Computed values

hydroxylated α-cristobalite SiO2(101) (single silanols, 4.9 OH/nm²), band of the bend of OH bonded to Hf (mixed with the bend of OH bonded to Hf and Si; one mode per cell) at the reacting site after the step Hf-O-H* + Hf(NMe2)4 → Hf-O-Hf(NMe2)3* + HNMe2 (earlier: HfCl4 binds at O-H and loses Cl as HCl, then H2O replaces the grafted group's Cl with OH, releasing HCl (three times)), lateral cell size 1.6 nm²
functional: rev-vdW-DF2
remark: not checked against measurements; the product may have lower forms; less sure, as it couples to atoms that were held
I_IR per cell (E ⊥ surface): 13 km/mol